Calculated properties

PBEsol predicts that Ru3Co3Mo4Nb2 in Pmm2 (SL with (m, n) = (1, 1)) has a N(E) within ~0.4 eV of EF of 1.077 states/eV per atom.
HSE12 gives a freestanding sheet of LaFI2 (bilayer, one layer rotated by 180°, I directly above F) an ionisation energy of 7.4 eV.
PBEsol gives Ba2Au2In in Immm a N(E) within ~0.4 eV of EF of 0.621 states/eV per atom.
optB86b-vdW predicts that ordered Hf0.5Zr0.5Nb in Cmm2 (remark: doubtful: it includes the strain energy of another functional's geometry) has an enthalpy of formation of 0.1 eV/atom.
HSE06 gives ordered Mg0.5Zn0.5Se in Cmmm (SL with (m, n) = (1, 1)) a conduction-band effective mass of 0.18 m0.
MACE-MPA-0 (machine-learned potential) gives ordered Mg0.5Zn1.5CoSi in P3m1 an enthalpy of formation of -0.2 eV/atom.
r2SCAN predicts that BaCo2GaAs in Cmme (2 + 2 superlattice) (remark: doubtful: it includes the strain energy of another functional's geometry) has an enthalpy of formation of -0.4 eV/atom.
PBEsol+D3(BJ) predicts that ordered AlSb0.5As0.5 in P-421m (SL with (m, n) = (2, 2)) has an enthalpy of formation of -0.1 eV/atom.
r2SCAN gives ordered Zr0.5Ti0.5Si in Pmn21 a volume of 16 Å³ per atom.
MS2 gives HgBaGe in P63/mmc a N(E) within ~0.4 eV of EF of 0.305 states/eV per atom.
rev-vdW-DF2 gives TiVMo2Se4Te4 in P3m1 (2 + 2 superlattice) a volume of 23 Å³ per atom.
PBEsol gives Ce2Au2SiGe in P3m1 (1 + 1 superlattice) a maximum local spin moment of 0.728 μB.
BEEF-vdW predicts that Ni5Cu5Ti2 in Pmmm (SL with (m, n) = (1, 1)) has a N(E) within ~0.4 eV of EF of 0.585 states/eV per atom.
HSE06 gives NiMnSe2 in P-4m2 a calculated Eg of 0.0 eV.
r2SCAN predicts that Ni4Cr in I4/m (remark: doubtful: a missing or small moment may come from starting with too little spin, or none) has a N(E) within ~0.4 eV of EF of 1.286 states/eV per atom.
TM predicts that Sc6HfZr in Pm (1 + 1 superlattice) (remark: doubtful: the average over energy may be far from the value at the Fermi level itself, and can even change the other way) has a N(E) within ~0.4 eV of EF of 1.500 states/eV per atom.
WC gives Sn2Cd2Ir in P4/nbm (SL with (m, n) = (2, 2)) (remark: doubtful: it includes the strain energy of another functional's geometry) an enthalpy of formation of 0.0 eV/atom.
PBEsol gives FeWSc in Imma a lattice parameter a of 5.190 Å, a lattice constant b of 5.219 Å, a unit-cell parameter c of 6.868 Å, a mass per unit volume of 10.16 g/cm3, a mean nearest-neighbour distance of 2.623 Å and a mean bond length at the Sc site for 16-fold coordination of 3.018 Å.
LDA predicts that SnPtBaGe2 in I4mm has a N(E) within ~0.4 eV of EF of 0.352 states/eV per atom.
r2SCAN+D3(BJ) gives TaMoO4 in P2/m a mass per unit volume of 7.323 g/cm3, a mean nearest-neighbour distance of 2.013 Å, a lattice parameter a of 4.485 Å, a lattice constant b of 3.161 Å, a unit-cell parameter c of 5.455 Å and an angle β between the conventional lattice vectors a and c of 91.61 deg.
N12 gives Al2PtPdLaAg in P2/c (SL with (m, n) = (2, 2)) a volume of 19 Å³ per atom.
rMS-RPBEl gives ordered Hf0.5Ti0.5Ge2 in Amm2 a N(E) within ~0.4 eV of EF of 0.347 states/eV per atom.
r2SCAN+D3(BJ) predicts that ordered Ru2Si0.5Ge0.5 in Pmc21 (SL with (m, n) = (1, 1)) has a N(E) within ~0.4 eV of EF of 0.776 states/eV per atom.
PBEsol predicts that indium orthovanadate in I41/a has a strong-absorption onset (α = 10 μm⁻¹) of 2.870 eV, an index of refraction at 589 nm of 2.784 and an index of refraction at 193 nm of 2.078.
PET-OMAD-S (machine-learned potential) predicts that ScCu2Ga3 in P6/mmm has an arithmetic mean of the Voigt and Reuss shear moduli of 53.50 GPa, an isotropic Young's modulus in the Voigt–Reuss–Hill (VRH) scheme of 135.9 GPa, an elastic modulus C11 of 160.4 GPa, an elastic modulus C12 of 63.11 GPa, an elastic modulus C13 of 55.09 GPa and an elastic modulus C33 of 225.8 GPa.
HSE06 predicts that Ru3AsP in P3m1 (SL with (m, n) = (3, 3)) has a calculated Eg of 0.0 eV.
PET-OMAD-S (machine-learned potential) predicts that TaNbB4 in P6/mmm (1 + 1 superlattice) has an enthalpy of formation of -0.8 eV/atom.
rigid-ion Morse (force field) gives ZrTiGe2O8 in I-4m2 (1 + 1 superlattice) a volume of 12 Å³ per atom.
PBEsol+SOC predicts that AuAgTi2 in Pmm2 (SL with (m, n) = (3, 3)) has a N(E) within ~0.4 eV of EF of 1.048 states/eV per atom and a max. abs. orbital moment on a single atom of 0.006 μB.
PBEsol predicts that MnVNbZr in P4/mmm (SL with (m, n) = (1, 1)) has a volume of 16 Å³ per atom.
PBEsol predicts that InAg in Pnma has a volume of 20 Å³ per atom.
TASK predicts that hafnium germanate in I41/a (remark: doubtful) has a mh* (harmonic average over directions) of 1.513 m0.